Computed values

## Ba3PdGa3 (space group #63)
r²SCAN results
average Bader volume of Ba: 30.9 Å^3
average Bader volume of Pd: 29.7 Å^3
average Bader volume of Ga: 28.6 Å^3

## SnV2WO8 (space group Cmmm)
r2SCAN+U results
Sn 5s PDOS per atom integrated over occupied states: 0.6
Sn 5s-band center vs. VBM (occupied states): -8.19 eV
Sn 5p PDOS per atom integrated over occupied states: 0.8
Sn 5p-band center vs. VBM (occupied states): -5.98 eV
V 3d PDOS per atom integrated over occupied states: 3.0
V 3d-band center vs. VBM (occupied states): -2.35 eV

## MnGa2SbO8 (space group Cmmm)
r2SCAN+U results
44 component of the elastic stiffness tensor in Voigt notation: 99.2 GPa
55 component of the elastic stiffness tensor in Voigt notation: 109 GPa
66 component of the elastic stiffness tensor in Voigt notation: 43.3 GPa

## Zn2SiO5 (space group Imm2)
r2SCAN shifted to the HSE06 gap results
direct absorption edge (α = 1 μm⁻¹): 4.51 eV
calculated blueshift of the absorption onset from the bandgap: 0.13 eV
direct absorption edge (α = 10 μm⁻¹): 6.32 eV
direct contribution to the absorption coefficient at 589 nm: 0.00 per μm
theoretical maximum power conversion efficiency of a 0.5 μm thick solar cell from direct absorption: 0.0 %

## Mg5NiAu6 (space group #71)
r²SCAN results
Ni 3d PDOS at E_F (states/eV/Ni atom): 1.03
Au 5d PDOS at E_F (states/eV/Au atom): 0.056

## Ba2NiGe3 (space group Fmmm)
r²SCAN results
formation energy: -0.58 eV/atom

## Ti2Pd2Cu2InAl (space group #115)
r²SCAN results
compression modulus: 152 GPa

## Ti9Ga2Al (space group #123)
r²SCAN results
formation energy: -0.31 eV/atom